[CHGNet 0.3.0 (machine-learned potential)] Cl6K2Sn [Fm-3m, cubic], under an applied pressure of 1 GPa: lowest optical phonon at the zone centre (negative if imaginary) = -34.73 cm⁻¹
[DFT-PBE] baddeleyite O2Ti: lowest optical phonon at the zone centre (negative if imaginary) = 124.8 cm⁻¹